HSE12s run on Mn2Fe5 (space group P-1), (001) surface, 12.3 Å film finished: work function = 3.72 eV
DFT-LDA run on Au8In(100) (space group C2/m, monoclinic), thickness t = 17.2 Å finished: work function = 5.01 eV
r2SCAN+D3(BJ) run on ordered SnS1.5Te0.5 (space group Pmc2_1, orthorhombic), two-dimensional structure, thickness of 2 layers (remark: doubtful) finished: work function = 5.86 eV
SG4 run on Ir3Rh, thin film exposing the (0001) face, ~11 Å thick, outermost Ir replaced by Zn finished: work function = 4.65 eV
DFT (PBEsol) run on SrAgVTe3(001) (space group P2_1/m, monoclinic), thickness t = 9.4 Å finished: work function = 4.67 eV
r2SCAN meta-GGA run on La2Ir2Pt2P3(100) (space group I-4m2, tetragonal), thickness t = 8.2 Å finished: work function = 4.00 eV
HISS+SOC run on AuCu2(110) (space group I4/mmm, tetragonal), thickness t = 10.8 Å finished: work function = 4.93 eV
DFT (PBEsol) run on AuCrTe2(10-10) (space group R-3m, rhombohedral), thickness t = 5.7 Å finished: work function = 4.75 eV
SCAN+rVV10 run on ZrIn2Al(100) (space group I4/mmm, tetragonal), thickness t = 8.2 Å finished: work function = 4.29 eV
r2SCAN meta-GGA run on La2AgSi(010) (space group P2_1/m, monoclinic), thickness t = 6.6 Å finished: work function = 2.81 eV
vdW-DF2 run on L12 VCo3(111), thickness t = 10.0 Å (remark: doubtful) finished: work function = 4.94 eV
DFT (PBEsol) run on CrAu8(100) (space group I4/mmm, tetragonal), thickness t = 8.6 Å finished: work function = 5.08 eV
DFT (PBEsol) run on HfTe4 (space group P4/mcc), (110) surface, 13.8 Å film finished: work function = 4.45 eV
r2SCAN meta-GGA run on Mg5AgSn4(110) (space group P4/mmm, tetragonal), thickness t = 9.4 Å finished: work function = 3.84 eV
r2SCAN+rVV10 run on Cr (space group Im-3m), (311) surface, 8.9 Å film finished: work function = 4.15 eV [measured: Cr (Im-3m): work function 4.6 eV (average value)]
v2-sregTM run on Fr3As (space group P63/mmc), (0001) surface, 22.7 Å film (remark: doubtful) finished: work function = 1.76 eV